amorphous In-Ga-Zn oxide (In:Ga:Zn = 3:2:1), O vacancy holding one H (charge 0; as H on metal; the missing O was bonded to 2 In, 1 Ga and 1 Zn; nearest metals Zn at 1.9 Å, Ga at 2.0 Å, In at 2.5 Å, In at 3.0 Å and In at 3.6 Å); HSE06 (remark: not checked against measurements; a learned potential made the glass; it may ionize in a larger cell); relative energy referenced to the average of the two adjacent charge states (if positive, not stable at any Fermi level) 0.74 eV